Simulation summary

cluster of 6 Cu atoms on Si(111) terminated by a single H on each top Si atom, most stable flat-lying geometry | r²SCAN+rVV10 | d_min(Cu-Cu) in the cluster: 2.37 Å | minimum distance to surface H atoms: 1.63 Å | overall charge state of the cluster from Bader charge analysis: 0.06 e | μ_spin(cluster), Hirshfeld: 0.0 Bohr magnetons | adhesion energy from a single-point free-cluster reference at the supported geometry (positive if bound): 4.20 eV
dinickel silicide in Pnma, 0.2 at.% Si-rich | PBEsol + dilute-defect thermodynamics (remark: the same calculation in r2SCAN missed its lab check on diffusion in compounds; a lower path may exist) | effective Ea of diffusion by the divacancy mechanism at 300 °C, b direction, sum of formation and migration energies: 3.79 eV
O_i in an W(110)/a-Al₂O₃/W(110) stack, depth in electrode 3.5 Å (from interface 1), sheet density 8.8×10¹³ cm⁻² | LAK (remark: one site in one model; unstable Bader basins) | charge state of the O atom by Bader charge partitioning: -1.37 e
SiO2 on Si0.75Ge0.25(001) strained to Si, O atom (bonded to 2 Si at 1.61 to 1.62 Å with an angle of 136°; 5.4 Å into the amorphous SiO2 from the interface) in a stack | HSE06 hybrid DFT (remark: one small model of the interface; the alloy is an ordered stand-in) | q_O (IAO, ground state): -0.92 e